[HSE] HfAsTe in Immm: free path beyond which half of the heat is carried at 300 K by the Boltzmann equation in HSE06 = 44.3 nm, share of the heat-carrying phonons' scattering that is by four-phonon collisions at 300 K by the Boltzmann equation in HSE06 = 5.9 %
[HSE] GdCuS2 in P21/c: free path beyond which half of the heat is carried at 300 K by the Boltzmann equation in HSE06 = 34.4 nm, share of the heat-carrying phonons' scattering that is by four-phonon collisions at 300 K by the Boltzmann equation in HSE06 = 17.8 %
[HSE] VSO4 in Cmcm: free path beyond which half of the heat is carried at 300 K by the Boltzmann equation in HSE06 = 31.6 nm, share of the heat-carrying phonons' scattering that is by four-phonon collisions at 300 K by the Boltzmann equation in HSE06 = 10.7 %, share of the lattice thermal conductivity in HSE06 at 300 K that is left in grains of 50 nm = 57.1 %
[HSE] Pr2CuFeO6 in P21/c: free path beyond which half of the heat is carried at 300 K by the Boltzmann equation in HSE06 = 58.6 nm, share of the heat-carrying phonons' scattering that is by four-phonon collisions at 300 K by the Boltzmann equation in HSE06 = 4.1 %
[HSE] ScV2O6 in Cm: free path beyond which half of the heat is carried at 300 K by the Boltzmann equation in HSE06 = 5.7 nm, share of the heat-carrying phonons' scattering that is by four-phonon collisions at 300 K by the Boltzmann equation in HSE06 = 15.6 %, share of the lattice thermal conductivity in HSE06 at 300 K that is left in grains of 50 nm = 82.6 %
[HSE] MgVO3 in Cmcm: free path beyond which half of the heat is carried at 300 K by the Boltzmann equation in HSE06 = 85.6 nm, share of the heat-carrying phonons' scattering that is by four-phonon collisions at 300 K by the Boltzmann equation in HSE06 = 17.4 %, share of the lattice thermal conductivity in HSE06 at 300 K that is left in grains of 50 nm = 45.2 %
[HSE] Ba2SrY2Cu2PtO10 in C2/m: free path beyond which half of the heat is carried at 300 K by the Boltzmann equation in HSE06 = 17.6 nm, share of the heat-carrying phonons' scattering that is by four-phonon collisions at 300 K by the Boltzmann equation in HSE06 = 8.6 %
[HSE] TaV2O6 in P1: free path beyond which half of the heat is carried at 300 K by the Boltzmann equation in HSE06 = 56.5 nm, share of the heat-carrying phonons' scattering that is by four-phonon collisions at 300 K by the Boltzmann equation in HSE06 = 2.7 %, rise in the lattice thermal conductivity in HSE06 at 300 K with one isotope of each element = 0.04 %
[HSE] Mg2VF6 in P42/mnm: free path beyond which half of the heat is carried at 300 K by the Boltzmann equation in HSE06 = 23.5 nm, share of the heat-carrying phonons' scattering that is by four-phonon collisions at 300 K by the Boltzmann equation in HSE06 = 7.4 %
[HSE] Cr2O(PO4) in C2/c: free path beyond which half of the heat is carried at 300 K by the Boltzmann equation in HSE06 = 33.9 nm, share of the heat-carrying phonons' scattering that is by four-phonon collisions at 300 K by the Boltzmann equation in HSE06 = 16.9 %
[HSE] Y5CuTe4 in I4/m: free path beyond which half of the heat is carried at 300 K by the Boltzmann equation in HSE06 = 24.6 nm, share of the heat-carrying phonons' scattering that is by four-phonon collisions at 300 K by the Boltzmann equation in HSE06 = 14.1 %
[HSE] V(PO4)F (vanadium fluorophosphate) in C2/c: free path beyond which half of the heat is carried at 300 K by the Boltzmann equation in HSE06 = 29.0 nm, share of the heat-carrying phonons' scattering that is by four-phonon collisions at 300 K by the Boltzmann equation in HSE06 = 10.4 %
[HSE] FeGa2Se4 in P-42m: free path beyond which half of the heat is carried at 300 K by the Boltzmann equation in HSE06 = 100.0 nm, share of the heat-carrying phonons' scattering that is by four-phonon collisions at 300 K by the Boltzmann equation in HSE06 = 8.9 %
[HSE] monoclinic gadolinium oxyorthosilicate: free path beyond which half of the heat is carried at 300 K by the Boltzmann equation in HSE06 = 17.8 nm, share of the heat-carrying phonons' scattering that is by four-phonon collisions at 300 K by the Boltzmann equation in HSE06 = 9.0 %
[HSE] BaCr2O4 in Pmmn: free path beyond which half of the heat is carried at 300 K by the Boltzmann equation in HSE06 = 24.8 nm, share of the heat-carrying phonons' scattering that is by four-phonon collisions at 300 K by the Boltzmann equation in HSE06 = 3.3 %
[HSE] Ca3Si2O7 in Ima2: free path beyond which half of the heat is carried at 300 K by the Boltzmann equation in HSE06 = 19.0 nm, mean lattice thermal conductivity with one isotope of each element at 300 K by the Boltzmann equation in HSE06 = 2.22 W/(m K), share of the heat-carrying phonons' scattering that is by four-phonon collisions at 300 K by the Boltzmann equation in HSE06 = 7.6 %
[HSE] Na3TlFe2O6 in C2/m: free path beyond which half of the heat is carried at 300 K by the Boltzmann equation in HSE06 = 26.9 nm, share of the heat-carrying phonons' scattering that is by four-phonon collisions at 300 K by the Boltzmann equation in HSE06 = 6.2 %
[HSE] SrGe4O9 in P321: free path beyond which half of the heat is carried at 300 K by the Boltzmann equation in HSE06 = 3.7 nm, share of the heat-carrying phonons' scattering that is by four-phonon collisions at 300 K by the Boltzmann equation in HSE06 = 10.4 %
[HSE] NiAsO4 in I41md: free path beyond which half of the heat is carried at 300 K by the Boltzmann equation in HSE06 = 23.7 nm, share of the heat-carrying phonons' scattering that is by four-phonon collisions at 300 K by the Boltzmann equation in HSE06 = 10.5 %
[HSE] TlBa2FeO5 in Cmc21: free path beyond which half of the heat is carried at 300 K by the Boltzmann equation in HSE06 = 4.9 nm, share of the heat-carrying phonons' scattering that is by four-phonon collisions at 300 K by the Boltzmann equation in HSE06 = 17.0 %
[HSE] Cu2ZnB2O6 in P21/c: free path beyond which half of the heat is carried at 300 K by the Boltzmann equation in HSE06 = 9.5 nm, share of the heat-carrying phonons' scattering that is by four-phonon collisions at 300 K by the Boltzmann equation in HSE06 = 32.3 %
[HSE] Cr3(P2O7)2 in P-1: free path beyond which half of the heat is carried at 300 K by the Boltzmann equation in HSE06 = 84.7 nm, share of the heat-carrying phonons' scattering that is by four-phonon collisions at 300 K by the Boltzmann equation in HSE06 = 11.7 %
[HSE] Cu2HgGeTe3S in Cm: free path beyond which half of the heat is carried at 300 K by the Boltzmann equation in HSE06 = 56.4 nm, share of the heat-carrying phonons' scattering that is by four-phonon collisions at 300 K by the Boltzmann equation in HSE06 = 22.3 %
[HSE] PbCuF6 in P-1: free path beyond which half of the heat is carried at 300 K by the Boltzmann equation in HSE06 = 11.5 nm, share of the heat-carrying phonons' scattering that is by four-phonon collisions at 300 K by the Boltzmann equation in HSE06 = 18.1 %
[HSE] Ba3Nb4O12 in Im-3m: free path beyond which half of the heat is carried at 300 K by the Boltzmann equation in HSE06 = 29.5 nm, share of the heat-carrying phonons' scattering that is by four-phonon collisions at 300 K by the Boltzmann equation in HSE06 = 4.2 %
[HSE] Sc2SiTe in R-3m: free path beyond which half of the heat is carried at 300 K by the Boltzmann equation in HSE06 = 30.8 nm, share of the heat-carrying phonons' scattering that is by four-phonon collisions at 300 K by the Boltzmann equation in HSE06 = 6.9 %
[HSE] Mg2InN in P63/mmc: free path beyond which half of the heat is carried at 300 K by the Boltzmann equation in HSE06 = 11.7 nm, share of the heat-carrying phonons' scattering that is by four-phonon collisions at 300 K by the Boltzmann equation in HSE06 = 11.7 %
[HSE] Ca2Sc2Pb2O in I4/mmm: free path beyond which half of the heat is carried at 300 K by the Boltzmann equation in HSE06 = 35.7 nm, share of the heat-carrying phonons' scattering that is by four-phonon collisions at 300 K by the Boltzmann equation in HSE06 = 12.2 %
[HSE] TaVO4 in I41md: free path beyond which half of the heat is carried at 300 K by the Boltzmann equation in HSE06 = 74.0 nm, share of the heat-carrying phonons' scattering that is by four-phonon collisions at 300 K by the Boltzmann equation in HSE06 = 5.3 %
[HSE] tetragonal spinel copper chromite: free path beyond which half of the heat is carried at 300 K by the Boltzmann equation in HSE06 = 17.2 nm, share of the heat-carrying phonons' scattering that is by four-phonon collisions at 300 K by the Boltzmann equation in HSE06 = 6.8 %
[HSE] schafarzikite-type MnSb2O4: free path beyond which half of the heat is carried at 300 K by the Boltzmann equation in HSE06 = 13.0 nm, share of the heat-carrying phonons' scattering that is by four-phonon collisions at 300 K by the Boltzmann equation in HSE06 = 19.7 %, rise in the lattice thermal conductivity in HSE06 at 300 K with one isotope of each element = 0.6 %
[HSE] YTi2O5 in Pmn21: free path beyond which half of the heat is carried at 300 K by the Boltzmann equation in HSE06 = 12.9 nm, share of the heat-carrying phonons' scattering that is by four-phonon collisions at 300 K by the Boltzmann equation in HSE06 = 5.1 %